DFT results

a (110)-oriented tetragonal V8Ru surface (space group I4/mmm, no. 139) (terminated by 3 V over 3 V and, on the other side, terminated by V2Ru over 3 V) was studied in r²SCAN, where its mean surface excess energy per unit area equals 2.76 J m⁻² and its azimuthally averaged mean surface stress (tensile > 0) equals 2.4 N/m.
Within r²SCAN, a (100)-oriented monoclinic SrRuO3 surface (space group Cm, no. 8) (terminated by Ru over Sr and, on the other side, terminated by 2 O over Ru) is found to have a mean surface excess energy per unit area of 1.15 J m⁻² and an azimuthally averaged mean surface stress (tensile > 0) of 0.8 N/m.
a (001)-oriented orthorhombic Ca3Zn8 surface (space group Immm, no. 71) (terminated by Ca over Zn and, on the other side, terminated by Zn over Zn and Ca) was studied in r²SCAN, where its mean surface excess energy per unit area equals 1.08 J m⁻² and its azimuthally averaged mean surface stress (tensile > 0) equals 0.3 N/m.
The (10-11) surface of Ti2GeN (space group P63/mmc) (ending in Ge over Ti and N and, on the other side, ending in Ti over N) was studied in r²SCAN, where its mean surface excess energy per unit area equals 1.71 J m⁻² and its azimuthally averaged mean surface stress (tensile > 0) equals 2.8 N/m.
a (001)-oriented tetragonal YPt2Ge2 surface (space group P4/nmm, no. 129) (terminated by Pt over 2 Ge and, on the other side, terminated by Y over Ge) was studied in r²SCAN, where its mean surface excess energy per unit area equals 1.55 J m⁻² and its azimuthally averaged mean surface stress (tensile > 0) equals 0.7 N/m.
Within r²SCAN, the (100) surface of ScTiCu4 (space group P4/mmm) (ending in ScCu2 over TiCu2 and, on the other side, ending in TiCu2 over ScCu2) is found to have a mean surface excess energy per unit area of 2.10 J m⁻² and an azimuthally averaged mean surface stress (tensile > 0) of 1.1 N/m.
Within r²SCAN+rVV10, a (101)-oriented tetragonal MgBeTe2 surface (space group I-42d, no. 122) (terminated by a half layer of Te over Mg) is found to have a mean surface excess energy per unit area of 0.69 J m⁻², a filled surface-state position with respect to the VB maximum of 1.05 eV and an azimuthally averaged mean surface stress (tensile > 0) of 0.4 N/m.
Within r²SCAN, a (001)-oriented H-type La2Si2O7 surface (space group P-1, no. 2) (terminated by O over LaO3 and, on the other side, terminated by O over O and LaO2) is found to have a mean surface excess energy per unit area of 0.78 J m⁻², a filled surface-state position with respect to the VB maximum of 0.46 eV, a depth of empty surface states below the conduction band minimum of 0.36 eV and an azimuthally averaged mean surface stress (tensile > 0) of 0.9 N/m.
Within r²SCAN, a (100)-oriented cubic Hf3InB surface (space group Pm-3m, no. 221) (terminated by Hf2B over HfIn and, on the other side, terminated by HfIn over Hf2B) is found to have a mean surface excess energy per unit area of 1.88 J m⁻² and an azimuthally averaged mean surface stress (tensile > 0) of 1.7 N/m.
Within r²SCAN+rVV10, a (001)-oriented orthorhombic Ag2ZnSnTe2S2 surface (space group Fmm2, no. 42) (terminated by 2 Ag over 2 S and, on the other side, terminated by 2 Te over Sn) is found to have a mean surface excess energy per unit area of 0.51 J m⁻² and an azimuthally averaged mean surface stress (tensile > 0) of 0.5 N/m.
Within r²SCAN, a (10-10)-oriented CaCu5-type LaCu5 surface (terminated by Cu over 2 Cu and, on the other side, terminated by LaCu over Cu) is found to have a mean surface excess energy per unit area of 1.22 J m⁻² and an azimuthally averaged mean surface stress (tensile > 0) of 1.7 N/m.
Within r²SCAN, the (110) surface of ScTa4C4 (space group I4/m) (ending in Sc over TaC and, on the other side, ending in TaC over C) is found to have a mean surface excess energy per unit area of 2.50 J m⁻² and an azimuthally averaged mean surface stress (tensile > 0) of 2.7 N/m.
Within r²SCAN+rVV10, a (001)-oriented monoclinic C12H8CoN2O6 surface (space group C2/c, no. 15) (terminated by C over HN and, on the other side, terminated by 3 O over C) is found to have a mean surface excess energy per unit area of 0.57 J m⁻², a depth of empty surface states below the conduction band minimum of 0.23 eV and an azimuthally averaged mean surface stress (tensile > 0) of 0.4 N/m.
a (10-10)-oriented trigonal V6C2N surface (space group P-31m, no. 162) (terminated by V2N over V2C and, on the other side, terminated by V2C over V2C) was studied in r²SCAN, where its mean surface excess energy per unit area equals 3.35 J m⁻² and its azimuthally averaged mean surface stress (tensile > 0) equals -0.2 N/m.
Within r²SCAN+rVV10, a (101)-oriented tetragonal La4SiAs2 surface (space group I-42d, no. 122) (terminated by a half layer of As over LaAs) is found to have a mean surface excess energy per unit area of 1.10 J m⁻² and an azimuthally averaged mean surface stress (tensile > 0) of 0.2 N/m.
Within r²SCAN, a (011)-oriented orthorhombic Ir4ZnB3 surface (space group Pmmm, no. 47) (terminated by Zn over Ir, B, Ir and B and, on the other side, terminated by Ir over B, Ir, B, Ir and B) is found to have a mean surface excess energy per unit area of 2.51 J m⁻² and an azimuthally averaged mean surface stress (tensile > 0) of 1.0 N/m.
a (10-11)-oriented rhombohedral TiVO3 surface (space group R3c, no. 161) (terminated by a half layer of O over V, O and Ti and, on the other side, terminated by a half layer of O over O and Ti) was studied in r²SCAN+U, where its mean surface excess energy per unit area equals 1.97 J m⁻² and its azimuthally averaged mean surface stress (tensile > 0) equals -0.8 N/m.
Within r²SCAN, a (001)-oriented monoclinic LaBi3Mn4O12 surface (space group Pm, no. 6) (terminated by 2 O over Bi, O, 2 Mn, O, Bi, 2 O, 2 O and LaO and, on the other side, terminated by 2 O over Bi, O, 2 Mn and LaO) is found to have a mean surface excess energy per unit area of 0.79 J m⁻² and an azimuthally averaged mean surface stress (tensile > 0) of 2.8 N/m.
The (11-20) surface of Fe2Si (space group P-62m) (ending in Fe over 2 Fe and, on the other side, ending in 2 Fe over 3 Si) was studied in r²SCAN, where its mean surface excess energy per unit area equals 2.30 J m⁻² and its azimuthally averaged mean surface stress (tensile > 0) equals 0.7 N/m.
a (110)-oriented tetragonal MgHgSi2As4 surface (space group I-4, no. 82) (terminated by As over HgSi and, on the other side, terminated by As over MgSi) was studied in r²SCAN, where its mean surface excess energy per unit area equals 0.62 J m⁻², its depth of empty surface states below the conduction band minimum equals 0.29 eV and its azimuthally averaged mean surface stress (tensile > 0) equals 0.9 N/m.
Within r²SCAN, a (201)-oriented tetragonal Ca2Ge7O16 surface (space group P-4b2, no. 117) (terminated by O over Ge and, on the other side, terminated by O over GeO, O, O and GeO) is found to have a mean surface excess energy per unit area of 1.01 J m⁻², a filled surface-state position with respect to the VB maximum of 0.57 eV, a depth of empty surface states below the conduction band minimum of 0.28 eV and an azimuthally averaged mean surface stress (tensile > 0) of 1.3 N/m.
The (001) surface of Co2FeAl (space group P4/mmm) (ending in Co over Fe and, on the other side, ending in Al over Co) was studied in r²SCAN, where its mean surface excess energy per unit area equals 2.63 J m⁻² and its azimuthally averaged mean surface stress (tensile > 0) equals 1.6 N/m.
Within r²SCAN, a (100)-oriented tetragonal ZrW4O12 surface (space group I4/mmm, no. 139) (terminated by 2 O over W4O4 and, on the other side, terminated by ZrO4 over 2 O) is found to have a mean surface excess energy per unit area of 1.04 J m⁻² and an azimuthally averaged mean surface stress (tensile > 0) of 0.4 N/m.
Within r²SCAN, a (10-11)-oriented rhombohedral CuGeAsSe surface (space group R3m, no. 160) (terminated by Cu over As and, on the other side, terminated by Se over Ge) is found to have a mean surface excess energy per unit area of 0.76 J m⁻² and an azimuthally averaged mean surface stress (tensile > 0) of 0.5 N/m.